compound  symmetry  method  mean atomic volume [Å³ per atom]
Sr2ZrTiO6  C2/m, #12  MACE-MPA-0+D3(BJ) (machine-learned potential)  13.1